First-principles data

Formula & Space group & Functional & Remark & Result \\
\hline
orthorhombic NaBi₃O₄I₂ & No. 38 & HSE06 & - & calculated band gap 2.67 eV \\
orthorhombic K₂CuMnSe₄ & No. 70 & r²SCAN+rVV10 & - & electrons per atom (filled shells, K 3p) 6.0; band centre from the Fermi level (filled shells, K 3p) -13.77 eV; electrons per atom (filled shells, Cu 3d) 9.6; band centre from the Fermi level (filled shells, Cu 3d) -2.49 eV; electrons per atom (filled shells, Mn 3d) 5.5; band centre from the Fermi level (filled shells, Mn 3d) -2.94 eV \\
Mg3Ni2In4 & C2/m & r2SCAN & - & volume 20.0 Å³/atom \\
triclinic Cu₂Mg(PO₄)₂ & No. 1 & r2SCAN & - & hole mass (at 7° from the normal to the bc plane) 2.0 m_e; hole mass (at 6° from b) 7.6 m_e \\
tetragonal RuIn₃ & No. 136 & r2SCAN & - & electrons per atom (filled shells, Ru 4d) 7.5; band centre from the valence band top (filled shells, Ru 4d) -1.95 eV; electrons per atom (filled shells, In 5s) 1.1; band centre from the valence band top (filled shells, In 5s) -5.33 eV; electrons per atom (filled shells, In 5p) 1.8; band centre from the valence band top (filled shells, In 5p) -3.13 eV \\
CsRb2AlS3 & C2/m & HSE06 & - & calculated least direct gap 3.86 eV; calculated band gap with spin-orbit coupling 3.86 eV \\
SrLaAuO3 & Cmcm & r2SCAN & elastically unstable & density 6.84 g/cm³ \\
ErCo4B & P6/mmm & r2SCAN & - & width of hyperbolic range 0.00 eV; mean interband ε2 from 800 to 2500 nm 48 \\